Computed values

Gd5Si3 (space group P63/mcm, no. 193) by r²SCAN => saturation magnetization 2.17 T, spin polarization at the Fermi level 92 %
AlFe5 (space group Cmmm, no. 65) by r²SCAN => saturation magnetization 2.05 T, spin polarization at the Fermi level -31 %